conversion of CH3C(O)OOH and SiH2(OH)(GeH3) to CH3COOH and SiH2(OH)(OGeH3) in an aqueous medium, 1 M undissociated species in pure water, implicit solvent only / r2SCAN-D4/SMD//B3LYP-D4 (remark: checked against only a few measurements) / reaction Gibbs energy Δ_rG at 25 °C: -445.0 kJ/mol
conversion of HBr and In(OH)2(AsH2)(H2O) to AsH3 and InBr(OH)2(H2O) in an aqueous medium, 1 M undissociated species in pure water, implicit solvent only / LC-ωPBE-D3(BJ)/SMD//B3LYP-D4 (remark: checked against only a few measurements) / reaction Gibbs energy Δ_rG at 25 °C: -65.8 kJ/mol
conversion of HF and GeH(OH)2(GeH3) to GeH4 and GeHF(OH)2 in an aqueous medium, 1 M undissociated species in pure water, implicit solvent only / DLPNO-CCSD(T)/CBS//B3LYP-D4 plus ωB97M-V/SMD solvation (remark: checked against only a few measurements; the continuum hydrates HF too weakly) / reaction Gibbs energy Δ_rG at 25 °C: -43.2 kJ/mol
the aqueous reaction Si(NH2)4 + H2O → NH3 + Si(OH)(NH2)3, undissociated molecules at 1 mol/L in pure water, no explicit solvent / ωB97M-V/SMD//B3LYP-D4 (remark: checked against only a few measurements) / reaction Gibbs energy Δ_rG at 25 °C: -51.2 kJ/mol / change in electronic energy on reaction: -41.9 kJ/mol
the aqueous reaction SiF3(SiH3) + H2O2 → SiF3(OSiH3) + H2O, undissociated molecules at 1 mol/L in pure water, no explicit solvent / PBE0-D3(BJ)/SMD//B3LYP-D4 (remark: checked against only a few measurements) / reaction Gibbs energy Δ_rG at 25 °C: -510.5 kJ/mol
H2O + Nb(O)(OH)2(ONb(O)(OH)2) → 2 Nb(O)(OH)3 (aqueous), 1 M undissociated species in pure water, implicit solvent only / PBE0-D3(BJ)/SMD//B3LYP-D4 (remark: checked against only a few measurements) / reaction Gibbs energy Δ_rG at 25 °C: 6.9 kJ/mol
the aqueous reaction Br2 + InCl2(NH2)(H2O) → NH2Br + InBrCl2(H2O), undissociated molecules at 1 mol/L in pure water, no explicit solvent / DLPNO-CCSD(T)/CBS//B3LYP-D4 plus ωB97M-V/SMD solvation (remark: checked against only a few measurements) / reaction Gibbs energy Δ_rG at 25 °C: -2.0 kJ/mol
conversion of H2O2 and GeH2(OH)(GeH3) to H2O and GeH(OH)2(GeH3) in an aqueous medium, 1 M undissociated species in pure water, implicit solvent only / PBE0-D3(BJ)/SMD//B3LYP-D4 (remark: checked against only a few measurements) / reaction Gibbs energy Δ_rG at 25 °C: -373.4 kJ/mol
conversion of HF and SiH(OH)2(GeH3) to SiF(OH)2(GeH3) and H2 in an aqueous medium, 1 M undissociated species in pure water, implicit solvent only / ωB97M-V/C-PCM//B3LYP-D4 (remark: checked against only a few measurements) / reaction Gibbs energy Δ_rG at 25 °C: -130.4 kJ/mol
reaction H2O + Al(OH)2(NHAl(OH)2(H2O))(H2O) → Al(OH)2(NH2)(H2O) + Al(OH)3(H2O) in water, 1 M undissociated species in pure water, implicit solvent only / ωB97M-V/SMD//B3LYP-D4 (remark: checked against only a few measurements) / reaction Gibbs energy Δ_rG at 25 °C: -35.7 kJ/mol / change in electronic energy on reaction: -10.9 kJ/mol
the aqueous reaction H2O2 + SiH2(GeH3)2 → H2O + SiH(OH)(GeH3)2, undissociated molecules at 1 mol/L in pure water, no explicit solvent / LC-ωPBE-D3(BJ)/SMD//B3LYP-D4 (remark: checked against only a few measurements) / reaction Gibbs energy Δ_rG at 25 °C: -402.0 kJ/mol
reaction Si(CH3)3(OSiH3) + H3PO4 → Si(CH3)3(OP(O)(OH)2) + SiH3(OH) in aqueous solution, 1 M undissociated species in pure water, implicit solvent only / ωB97M-V/SMD//B3LYP-D4 (remark: checked against only a few measurements) / reaction Gibbs energy Δ_rG at 25 °C: -2.2 kJ/mol / change in electronic energy on reaction: -6.3 kJ/mol
the aqueous reaction H3PO4 + Sc(OH)2(OScF(OH)(H2O))(H2O) → ScF(OH)(OP(O)(OH)2)(H2O) + Sc(OH)3(H2O), undissociated molecules at 1 mol/L in pure water, no explicit solvent / ωB97M-V/SMD//B3LYP-D4 (remark: checked against only a few measurements) / reaction Gibbs energy Δ_rG at 25 °C: -14.3 kJ/mol / change in electronic energy on reaction: -12.0 kJ/mol
conversion of H2O and SiF2(OH)(CH2SiH3) to SiH3(CH3) and SiF2(OH)2 in an aqueous medium, 1 M undissociated species in pure water, implicit solvent only / PBE0-D3(BJ)/SMD//B3LYP-D4 (remark: checked against only a few measurements) / reaction Gibbs energy Δ_rG at 25 °C: -83.5 kJ/mol
aqueous-phase reaction between HCl and Sn(OH)3(NHSn(OH)3) producing Sn(OH)3(NH2) and SnCl(OH)3, 1 M undissociated species in pure water, implicit solvent only / DLPNO-CCSD(T)/CBS//B3LYP-D4 plus ωB97M-V/SMD solvation (remark: checked against only a few measurements) / reaction Gibbs energy Δ_rG at 25 °C: -67.9 kJ/mol
aqueous reaction HCl + [Si(OH)3(OAl(OH)3)]⁻ → Si(OH)4 + [AlCl(OH)3]⁻, 1 M undissociated species in pure water, implicit solvent only / ωB97M-V/SMD//B3LYP-D4 (remark: checked against only a few measurements) / reaction Gibbs energy Δ_rG at 25 °C: -27.8 kJ/mol / change in electronic energy on reaction: -20.7 kJ/mol